Compound	System	Method	Remark	Electron barrier (interface that the polarization points away from) [eV]	Electron barrier (interface that the polarization points toward) [eV]	Hole barrier (interface that the polarization points away from) [eV]	Hole barrier (interface that the polarization points toward) [eV]
shorted metal-ferroelectric-metal structure of Pca2_1 Hf₀.₅Zr₀.₅O₂(111) with Ru(0001) as top and bottom electrodes	6 cation planes thick, ordered alloy, hcp Ru strained to fit the film, abrupt single-domain model, polarization counted from cubic fluorite, with Y in place of all the outermost cations and 1/2 O removed for each outermost cation at its top interface, polarized away from the top interface	PBEsol on r2SCAN+rVV10 geometries	the same calculation in HSE06 missed its lab check	2.23	1.71	1.78	2.30
shorted metal-ferroelectric-metal structure of Pca2_1 Hf₀.₅Zr₀.₅O₂(001) with W(110) as top and bottom electrodes	8 cation planes thick, ordered alloy, bcc W strained to fit the film, abrupt single-domain model, polarization counted from cubic fluorite, with 1/2 O removed and 1/2 F added for each outermost cation at its top interface, polarized toward the top interface	RPBE on r2SCAN+rVV10 geometries	the same calculation in HSE06 missed its lab check	1.45	1.55	2.71	2.61
short-circuited SrRuO₃/BaTiO₃/SrRuO₃ (001) capacitor with a tetragonal P4mm film and RuO₂-terminated electrodes	thickness 25 cation planes, terminated by BaO, SrRuO₃ in the cubic perovskite structure strained to match the ferroelectric, abrupt junctions, single-domain state	LDA on r2SCAN+rVV10 geometries	the same calculation in HSE06 missed its lab check; sensitive to spin; a band edge is near the Fermi level in r2SCAN+rVV10, so carriers may spill into the film	0.79	-0.02	0.97	1.78
shorted metal-ferroelectric-metal structure of Pca2_1 Hf₀.₅Zr₀.₅O₂(001) with Mo(110) as top and bottom electrodes	8 cation planes thick, ordered alloy, bcc Mo strained to fit the film, abrupt single-domain model, polarization counted from cubic fluorite, with 1/2 O removed and 1/2 N added for each outermost cation at its top interface, polarized toward the top interface	RPBE on r2SCAN+rVV10 geometries	the same calculation in HSE06 missed its lab check	1.44	1.20	2.73	2.97